Computed values

r2SCAN run on CrOsO4 (Pnc2) finished: heat of formation = -1.7 eV/atom
r2SCAN run on Ba1 Pd6 S8 Ti1 (Pm-3, cubic) finished: heat of formation = -0.8 eV/atom
PBEsol run on V3W2C3 (I4/mmm) finished: heat of formation = -0.3 eV/atom
r2SCAN run on Pt2O3 (Cmmm) finished: heat of formation = -0.4 eV/atom
r2SCAN run on B1 La1 Ni1 (C2/m, monoclinic) finished: heat of formation = -0.3 eV/atom
r2SCAN run on Mn2Au3Si (P21/m) finished: heat of formation = -0.2 eV/atom
r2SCAN run on Mg1 O5 Pd1 Y2 (P21, monoclinic) finished: heat of formation = -2.9 eV/atom
r2SCAN+rVV10 run on O5 Si1 Sn1 Zn1 (Pnma, orthorhombic) finished: heat of formation = -2.3 eV/atom
r2SCANh run on Fe4 Mo3 O14 (I-42m, tetragonal) finished: heat of formation = -1.9 eV/atom
r2SCAN+rVV10 run on Bi5 Sc1 Sn3 (P4/nmm, tetragonal) finished: heat of formation = -0.1 eV/atom
r2SCAN run on Al1 Cu1 (C2/m, monoclinic) finished: heat of formation = -0.1 eV/atom; vs experiment: Al1 Cu1 (η2, C2/m): formation enthalpy -39.9 kJ/mol
r2SCAN+rVV10 run on O5 Sn1 W1 (P21/c, monoclinic) finished: heat of formation = -2.1 eV/atom
r2SCAN run on Co2 Mg1 Y1 (Pmma, orthorhombic) finished: heat of formation = -0.1 eV/atom
r2SCAN+rVV10 run on Ga1 O6 Sb3 (P63/mcm, hexagonal) finished: heat of formation = -1.4 eV/atom
r2SCAN run on Ge2 O6 Tc1 (P21/c, monoclinic) finished: heat of formation = -1.7 eV/atom
r2SCAN run on Hf1 Mg2 V1 (P4/nmm, tetragonal) finished: heat of formation = 0.0 eV/atom
r2SCAN run on Au1 Nb1 Sn2 (I4/mmm, tetragonal) finished: heat of formation = 0.1 eV/atom
r2SCAN run on ReFe16Al34 (I4/m) finished: heat of formation = -0.3 eV/atom
r2SCAN+rVV10 run on BCT-zinc(II) oxide finished: heat of formation = -1.6 eV/atom; vs experiment: ZnO (wurtzite, P63mc): formation enthalpy -83.2 kcal/mol
r2SCAN run on V2FeRuAs2 (P21/m), no spin finished: heat of formation = -0.3 eV/atom
r2SCAN run on Be2 Mn1 Nb1 (R-3m, rhombohedral) finished: heat of formation = -0.1 eV/atom
r2SCAN+rVV10 run on α-germanium monoselenide (Pnma, orthorhombic) finished: heat of formation = -0.2 eV/atom; vs experiment: formation enthalpy -50.3 kJ/mol, or -0.261 eV/atom (298.15 K, fluorine combustion calorimetry)
r2SCAN+rVV10 run on Al1 O7 Ta1 W1 (Cc, monoclinic) finished: heat of formation = -2.8 eV/atom
r2SCAN run on Cu2 O4 Ru1 (P2/m, monoclinic) finished: heat of formation = -0.9 eV/atom